First-principles data

Within r2SCAN+rVV10, the reaction Si2H6(g) → Si2H5* + H* (dissociative adsorption; Si2H5 goes to the Sn atom and H to the Ge atom) at neighbouring atoms of two dimers in one row (bare Ge and bare Sn) on clean Ge(001) 2×1 (surface supercell of 2.56 nm²) is found to have a transition-state interatomic distance of the Si–Sn bond made in the reaction of 2.90 Å, a transition-state interatomic distance of the H–Ge bond made in the reaction of 1.75 Å, a transition-state interatomic distance of the Si–H bond broken in the reaction of 1.84 Å and a lower bound on the imaginary mode frequency at the first-order saddle point of 373 1/cm.